First-principles data

Formula & System & Theory & Remark & Energy relative to the polar orthorhombic Pca2_1 film [meV per formula unit] \\
\hline
Ti-substituted ZrO$_{2}$ (monoclinic, P21/c) with a Ti cation fraction of 12.5% & on a (111) polar-phase template at -2% epitaxial strain, in its own energetically favored orientation, one Zr$_{28}$Ti$_{4}$O$_{64}$ quasirandom configuration & r²SCAN+rVV10 & not checked against measurements; the monoclinic phase is strongly distorted & -6.5 \\
polar o-ZrO$_{2}$ with 3.12% of the cations replaced by Be and 1.56% of the O sites left vacant as compensation & on a (001) polar-phase template at 0% epitaxial strain, in its own energetically favored orientation, one Zr$_{31}$BeO$_{63}$ quasirandom configuration & DFT (PBEsol) & not checked against measurements & 0.1 \\
ZrO$_{2}$ with the tetragonal P42/nmc structure & on a (011) polar-phase template at +1% epitaxial strain, each phase in its own minimum-energy orientation & DFT (r2SCAN) & the same calculation in r2SCAN+rVV10 missed its lab check & 38.5 \\
La-doped antipolar orthorhombic Pbca HfO$_{2}$ with 6.25% La on the cation sites and 1.56% charge-compensating O vacancies on the O sites & on a (111) polar-phase template at 0% epitaxial strain, in its own energetically favored orientation, one Hf$_{30}$La$_{2}$O$_{63}$ quasirandom configuration & DFT (r2SCAN) & not checked against measurements & -7.8 \\